First-principles data

compound  symmetry  system  theory  result  expt.
WSi2  P6/mmm  -  r2SCAN  density 9.657 g/cm^3; nearest-neighbor distance averaged over all atoms 2.514 angstrom; cell parameter a 4.299 angstrom; lattice parameter c 2.578 angstrom; minimum pair distance r_min around W sites 2.578 angstrom  WSi2 (C11b, I4/mmm): density 9870 kg/m³
PbMgSeTe  R3m, rhombohedral  in the PbCdSeTe lattice  PBEsol  nearest-neighbor distance averaged over all atoms 2.936 angstrom; average distance from the Mg site to its 6 nearest neighbors 2.911 angstrom  -
TiV₂NbO₈  Pmmm, orthorhombic  -1.6% uniaxial deformation along [100]  SevenNet-l3i5 (machine-learned potential)  strain energy 2.114 meV/atom; uniaxial stress (tension positive) -3.784 GPa  -
CoB  Pnma  -0.8% biaxial strain in the (001) plane  LDA  longest B–neighbour distance in the first coordination sphere 2.093 angstrom; strain component in the direction normal to (001) 0.691 %  -